DFT results

DFT-HSE06 run on orthorhombic magnesium orthovanadate (space group No. 64) finished: calculated minimum vertical gap between the valence and conduction bands = 4.97 eV [measured: optical gap = 3.85 eV (fundamental absorption boundary, optical absorption)]
r2SCAN+rVV10 run on La3AlTe6 (space group Cmc21), (110) surface finished: ionization potential (IP) = 4.58 eV
an NMR calculation (GIPAW in PBEsol) run on SiPN3 (space group P21), element: P finished: maximum ³¹P shielding span = 203 ppm
Meep, on r2SCAN+rVV10 with the gap of HSE06 run on monoclinic AgHgSbSe2 (space group No. 11) finished: polarization extinction ratio (PER) of the wire grid at 248 nm = 23.0 dB, wire-grid polarizer transmittance at 248 nm = 44 %
G0W0 from r2SCAN, before the exciton run on monoclinic SrMo2O4(AsO4)2 (space group No. 14) finished: one-shot GW bandgap before subtracting the exciton binding energy = 5.28 eV
r2SCAN+rVV10 run on trigonal Pd2In3 (space group No. 164) finished: G = 46 GPa, Young's modulus = 121 GPa
Boltzmann equation in r2SCAN run on benitoite-type BaTiSi3O9 finished: wave-like tunneling fraction of the lattice thermal conductivity at 300 K from the Boltzmann transport equation with r2SCAN = 17.00 %, anisotropy factor κ_lat(max)/κ_lat(min) at T = 300 K from the BTE with the r2SCAN meta-GGA = 1.77, smallest principal value of the lattice thermal conductivity tensor at 300 K from the Boltzmann transport equation with r²SCAN = 2.50 W m⁻¹ K⁻¹, mean phonon Γ/ω (r2SCAN, 300 K) = 2.0 %, lattice thermal conductivity (κxx + κyy + κzz)/3 at 300 K in r2SCAN = 3.14 W m⁻¹ K⁻¹
DFT-r2SCAN run on SrZnIn2Sn (space group I4mm) finished: G = 21 GPa, Young's modulus = 54 GPa
r2SCAN, static, by perturbation theory run on AgHg2AlS4 (space group I-42m) finished: largest static nonlinear optical coefficient d for parallel polarisations = 40.39 pm/V, powder average of the second-order non-linear coefficient d at zero frequency = 29.57 pm/V
DFT-r2SCAN run on B2 NiAl (space group Pm-3m), (221) surface, no spin finished: specific surface energy = 2.11 J/m2
DFT-r2SCAN run on ScCu2Si2 (space group I4/mmm) finished: bandwidth of hyperbolic dispersion = 0.00 eV, chroma C* = 2, CIE 1976 lightness (L*) = 77, color coordinate a* = 1, b* color value (+ yellow, − blue) = 2, minimum plasma frequency over polarization directions = 4.21 eV
r2SCAN, from the optical spectrum run on rhombohedral Ti4CN3 (space group No. 166) finished: ωp,intra = 6.31 eV
phonons at Γ and the response to a field (r2SCAN+rVV10) run on trigonal La2GeCl2 (space group No. 164) finished: static dielectric constant εs (AMSET input) = 24.1, effective POP energy = 25 meV
DFT-r2SCAN run on A15 Zr3Hg(210) surface finished: specific surface energy = 1.88 J/m2
r2SCAN+rVV10 run on rhombohedral Y3O (space group No. 167) finished: site magnetic moment (max.) = 0.15 μ_B, net magnetization = 0.00 T, Fermi-level spin polarization magnitude = 0.00 %
DFT-r2SCAN run on CdAs2 (space group Pna21), carriers: holes, per-atom: 0.1 finished: ω_log (r2SCAN, 0.1 holes/atom) = 7.6 meV